DFT results

Sc4AsTe4 in C2/m, neutral Te vacancy (4-fold site), 27-atom cell by PBEsol -> average DOS within approximately ±0.4 eV of the Fermi level 0.464 states/eV per atom
(1 1 0) TaRuCoZn surface in F-43m, thickness t = 16.9 Å by r2SCAN -> surface energy γ 2.7 J/m^2
As2 Cu3 K2 Rb1 in R$\bar{3}$m, no. 166, As-site S (S$_{\mathrm{As}}$), 1 out of 8 by HSE06 -> calculated widest DOS gap near the Fermi level E<sub>F</sub> 1.894 eV, calculated electronic gap between occupied and empty levels 0.000 eV
PbCd<sub>7</sub>S<sub>8</sub> in Amm2, neutral V<sub>Cd</sub> center (site 3 of 4), 32 atoms per supercell by PBEsol (remark: doubtful) -> net μ<sub>spin</sub> per cell 0.260 μ_B, largest local magnetic moment (spin contribution) 0.048 μ_B
BaMnS<sub>2</sub>O<sub>8</sub> in P321, neutral O<sub>i</sub> center, 36 atoms per supercell by HISS -> calculated widest DOS gap near the Fermi level E<sub>F</sub> 7.393 eV, calculated electronic gap between occupied and empty levels 7.393 eV, net μ<sub>spin</sub> per cell 15 μ_B, largest local magnetic moment (spin contribution) 4.445 μ_B
(1 0 0) SrAuGa<sub>2</sub>Sn surface in Imm2, thickness t = 6.5 Å by LDA (remark: doubtful) -> average DOS within approximately ±0.2 eV of the Fermi level 0.556 states/eV per atom
TiNi<sub>2</sub>Cu in P4/mmm by TM -> average DOS within approximately ±0.4 eV of the Fermi level 0.519 states/eV per atom
(1 0 0) Hf<sub>4</sub>AlP surface in I422, thickness t = 9.8 Å by HISS -> average DOS within approximately ±0.2 eV of the Fermi level 0.385 states/eV per atom
C15 CaRh<sub>2</sub>, neutral V<sub>Ca</sub> center, 24-atom host supercell, Ca-rich regime by r2SCAN -> E<sub>f</sub> 3.5 eV
FeSi-type cobalt monosilicide, Nb<sub>Co</sub> center, 1 in every 16 substituted by r2SCAN+rVV10 -> energy of substitution 2.7 eV
Nb2PtNi in I4/mmm, neutral Nb-on-Ni antisite, 36-atom cell, from the pure elements by HSE06 (remark: doubtful: it includes the strain energy of another functional's geometry) -> E<sub>f</sub> 1.0 eV
Pd<sub>2</sub>Cu<sub>7</sub>Sn<sub>3</sub> in Imm2 by BEEF-vdW -> average DOS within approximately ±0.4 eV of the Fermi level 0.308 states/eV per atom
WInO<sub>4</sub> in P2<sub>1</sub>/c by PBEsol -> volume per atom 12 Å^3/atom
monoclinic HfO2 in P21/c by LDA (remark: doubtful: it includes the strain energy of another functional's geometry) -> E<sub>form</sub> -4.0 eV atom⁻¹ [measured: formation enthalpy -1144.7 kJ/mol (monoclinic, 298 K)]
(1 1 0) orthorhombic barium vanadium trisulfide surface, thickness t = 23.0 Å by HSE06 -> net magnetic moment μ 0.2 μB per atom
Mo3 Rb1 Se3(0001) slab in P6$_3$/m, no. 176, 8.9 Å thick film by SevenNet-l3i5 (machine-learned potential) -> surface energy γ 0.7 J/m^2